Computed values

Q: What does r2SCAN, for the best-conducting or the mean polarisation give for cubic HgSrLi<sub>12</sub> (space group #226)?
A: The energy of the lowest plasmon for the best-conducting or the mean polarisation is 7.27 eV.

Task: estimate the r2SCAN, for the best-conducting or the mean polarisation result for C15 Ni<sub>2</sub>Y.
Answer: energy of the lowest plasmon for the best-conducting or the mean polarisation 13.00 eV

Task: estimate the r2SCAN+rVV10, for the best-conducting or the mean polarisation result for Nb2InC MAX phase (space group P63/mmc).
Answer: energy of the lowest plasmon for the best-conducting or the mean polarisation 17.58 eV

Task: estimate the PBEsol, for the best-conducting or the mean polarisation result for orthorhombic Ti<sub>2</sub>B<sub>3</sub> (space group #63) (wavelength: 450, thickness: 10).
Answer: energy of the lowest plasmon for the best-conducting or the mean polarisation 9.39 eV

Q: What does PBEsol, for the best-conducting or the mean polarisation give for cubic SnMgY<sub>2</sub> (space group #225) (wavelength: 633, thickness: 10)?
A: The energy of the lowest plasmon for the best-conducting or the mean polarisation is 12.69 eV.

Task: estimate the r2SCAN, for the best-conducting or the mean polarisation result for tetragonal W<sub>2</sub>KO<sub>6</sub> (space group #83) (wavelength: 633, thickness: 10).
Answer: energy of the lowest plasmon for the best-conducting or the mean polarisation 2.12 eV

Task: estimate the r2SCAN+rVV10, for the best-conducting or the mean polarisation result for rhombohedral Sc<sub>4</sub>NaSe<sub>5</sub> (space group #160).
Answer: energy of the lowest plasmon for the best-conducting or the mean polarisation 1.83 eV

Task: estimate the r2SCAN, for the best-conducting or the mean polarisation result for monoclinic BiSrAs (space group #11).
Answer: energy of the lowest plasmon for the best-conducting or the mean polarisation 13.35 eV

Q: What does r2SCAN, for the best-conducting or the mean polarisation give for tetragonal AlPdMg (space group #129)?
A: The energy of the lowest plasmon for the best-conducting or the mean polarisation is 13.82 eV.

Task: estimate the r2SCAN, for the best-conducting or the mean polarisation result for LuCuAl (space group P-62m).
Answer: energy of the lowest plasmon for the best-conducting or the mean polarisation 15.00 eV

Task: estimate the r2SCAN, for the best-conducting or the mean polarisation result for tI32-BaGe<sub>3</sub>.
Answer: energy of the lowest plasmon for the best-conducting or the mean polarisation 12.53 eV

Task: estimate the r2SCAN, for the best-conducting or the mean polarisation result for YCdSi (space group P-6m2) (wavelength: 633, thickness: 10).
Answer: energy of the lowest plasmon for the best-conducting or the mean polarisation 13.51 eV and photon energy at which transitions between bands give an ε2 of 1 for the best-conducting or the mean polarisation 0.76 eV

Q: What does r2SCAN+rVV10, for the best-conducting or the mean polarisation give for cubic Th<sub>2</sub>SbTe (space group #225)?
A: The energy of the lowest plasmon for the best-conducting or the mean polarisation is 15.45 eV.

Q: What does r2SCAN, for the best-conducting or the mean polarisation give for Mg4Cd2In2Te (space group P-3m1)?
A: The energy of the lowest plasmon for the best-conducting or the mean polarisation is 11.63 eV.

Task: estimate the r2SCAN, for the best-conducting or the mean polarisation result for Na7Pd3As2 (space group P-3m1) (remark: above a zero of ε1 at 3.14 eV that is too damped to count).
Answer: energy of the lowest plasmon for the best-conducting or the mean polarisation 5.40 eV

Task: estimate the r2SCAN, for the best-conducting or the mean polarisation result for tetragonal Nb<sub>2</sub>Sr<sub>2</sub>O<sub>5</sub> (space group #123) (remark: above a zero of ε1 at 1.38 eV that is too damped to count).
Answer: energy of the lowest plasmon for the best-conducting or the mean polarisation 2.37 eV

Task: estimate the r2SCAN+rVV10, for the best-conducting or the mean polarisation result for trigonal GaNiNa<sub>3</sub>Si (space group #164).
Answer: energy of the lowest plasmon for the best-conducting or the mean polarisation 10.85 eV

Task: estimate the r2SCAN+rVV10, for the best-conducting or the mean polarisation result for orthorhombic Y<sub>2</sub>CaTe<sub>2</sub>Se (space group #71).
Answer: energy of the lowest plasmon for the best-conducting or the mean polarisation 1.89 eV

Q: What does r2SCAN, for the best-conducting or the mean polarisation give for orthorhombic Ga<sub>4</sub>NiLu (space group #63)?
A: The energy of the lowest plasmon for the best-conducting or the mean polarisation is 14.83 eV.

Task: estimate the r2SCAN, for the best-conducting or the mean polarisation result for tetragonal Ni<sub>2</sub>BaSi<sub>2</sub> (space group #139) (remark: above a zero of ε1 at 1.24 eV that is too damped to count).
Answer: energy of the lowest plasmon for the best-conducting or the mean polarisation 12.16 eV

Task: estimate the r2SCAN, for the best-conducting or the mean polarisation result for BaTaS3 (space group P63/mmc).
Answer: energy of the lowest plasmon for the best-conducting or the mean polarisation 1.46 eV

Q: What does r2SCAN+rVV10, for the best-conducting or the mean polarisation give for Li5Ni3N3 (space group P-62m)?
A: The energy of the lowest plasmon for the best-conducting or the mean polarisation is 4.42 eV.

Task: estimate the r2SCAN, for the best-conducting or the mean polarisation result for C14 Laves phase BaNa<sub>2</sub> (space group #194).
Answer: energy of the lowest plasmon for the best-conducting or the mean polarisation 6.23 eV

Task: estimate the r2SCAN, for the best-conducting or the mean polarisation result for rhombohedral Ag<sub>2</sub>I<sub>3</sub>Br<sub>4</sub> (space group #166) (wavelength: 288, thickness: 10).
Answer: energy of the lowest plasmon for the best-conducting or the mean polarisation 1.14 eV